First-principles data

[DD-PBE0 on HSE06 geometries] cubic diamond (C), Sn–Mg complex (Sn_C–Mg_C), charge +2, spin 1, about C3v symmetry, nucleus: Sn with 6 C at 2.01 to 2.29 Å and 1 Mg at 2.25 Å, part of the defect, 2.01 Å from the atom with the most spin (remark: probably depends on the cell's size): net spin within the atom's Voronoi cell = 0.018 electrons
[r²SCAN+rVV10] glassy Zn2SiO4, reaction Si-O + H2 → Si-H + H-O of one molecule with one Si-O bond, at one 1.65 Å bond picked for a low product, with the attacked Si bonded to 4 O, and the leaving O to 1 Si and 2 Zn at angles of 91° and 111° to the bond, at the transition state (remark: a learned potential made the glass; other bonds change too; reducing the cations instead may be far more favourable): QTAIM charge of the attacked Si center = 3.19 e, q_Bader(leaving O) = -1.40 e, Bader charge q of the attacking H from the incoming molecule = -0.43 e, atoms-in-molecules (AIM) net charge of the transferred hydrogen = 0.53 e
[B3LYP-D4/C-PCM] first transition state in the aqueous oxidation of the Ge-Ge bond of Ge(OGeH3)(GeH3)2-GeH3 (a cluster model of germanium under its native oxide) by peracetic acid, 3 further explicit waters, etchant at 1 mol/L, multistep oxidation; at this point: Ge-O forms: Ge(central)–Ge(leaving) bond length = 2.438 Å, imaginary frequency magnitude = 45 cm⁻¹, germanium–oxygen separation along the forming bond = 3.060 Å, entering group–reaction centre–leaving group angle = 64 °
[r²SCAN on r²SCAN+rVV10 geometries] substrate-free ZrO2 film 6 cation layers thick, cut parallel to the (001) plane of the monoclinic P21/c crystal, 1 Ce_Zr in a bare 2×1 cell of 54 Å², dopants in the first subsurface cation layer (remark: the same calculation in r2SCAN+rVV10 missed its lab check): segregation energy of cerium relative to the middle of the film, negative if favourable = -0.336 eV per Ce
[B3LYP-D4/C-PCM] fourth intermediate in the aqueous cleavage of the Si-N bond of SiF3-NHSiF3 (a cluster model of silicon nitride) by water (helped by H3PO4), 3 further explicit waters, etchant at 1 mol/L, associative path; at this point: adduct: Si–N distance to the leaving group = 2.068 Å
[harmonic transition-state theory on rev-vdW-DF2] H transfer to the surface (SiH3CH3* → SiH2CH3* + H*) on the Si-terminated C54-TiSi2(111) slab with a preadsorbed Si adlayer of 8.8 atoms nm⁻², slab cell with a surface area of 1.36 nm² (remark: this method missed its lab check on clean surfaces' barriers): log10 k_f(200 °C) in s⁻¹ = 2.6, log10 k_f(300 °C) in s⁻¹ = 4.2, log10 k_f(400 °C) in s⁻¹ = 5.3, base-10 logarithm of the per-site reverse rate constant in s⁻¹ at 300 °C and unit coverages = -0.1, log₁₀ of the surface reaction probability per collision from the gas phase at 300 °C = -8.1
[r2SCAN meta-GGA] Os [#194], vacancy-mediated migration of Sc, substituting for Os, as a complex with a vacant Os site: Q_B(Sc, TS) from Bader charge analysis = 1.54 e, local magnetic moment on Sc in the transition state = 0 μB, transition-state relaxation volume = 3.5 Å^3, shortest Sc-Os interatomic distance at the saddle point = 2.68 Å
[BEEF-vdW on rev-vdW-DF2 geometries] bare monoclinic ZrO2(-111), ordered monolayer of the alcohol C8H18O (R-OH → RO* + H*, R = octyl, H* on a surface anion), 2.25 molecules per nm², 1 per cell (remark: not checked against measurements): average reaction energy per adsorbate (uncoated surface and gas as reference, negative = favourable) = -1.35 eV
[HSE06 hybrid DFT] an O vacancy with 2 N in place of 2 O beside it near the interface of amorphous La2O3 on amorphous SiO2, 1.8 Å into the amorphous La2O3 from interface 1 (remark: one site in one model): total spin moment in charge state -1 = 1 μB, maximum Hirshfeld spin moment on a single atom (La), charge state -1 = 0.26 μB
[PBEsol on rescaled r²SCAN geometries] Mg [#194], cleavage on the (11-20) plane, cleaved with a step, in-plane cell dimensions 5.14 × 10.99 Å (remark: not checked against measurements): relaxed cleavage energy (sum over both faces, most stable structure found in r2SCAN) = 1.611 J/m^2
[r2SCAN meta-GGA] diamond-cubic Ge, Si–Sb complex (Si_Ge–Sb_Ge), at the measured lattice, charge +1, C3v symmetry, atom: the defect's Si, with 3 Ge and 1 Sb as neighbours: on-site IFC along the stiffest principal axis (rest of the lattice fixed) = 12.9 eV/Å², intermediate principal value of the onsite force-constant tensor Φ_ii (all other atoms clamped) = 12.9 eV/Å², minimum principal value of the onsite force-constant tensor Φ_ii (all other atoms clamped) = 11.3 eV/Å²
[r2SCAN meta-GGA] BAs [#216], under (110)[1-10] shear, all other stress components relaxed (remark: this method missed its lab check; another distortion may set in much earlier): ideal shear strength τ_max (first peak of true stress vs. strain) = 25.6 GPa, τ_ideal/G = 0.231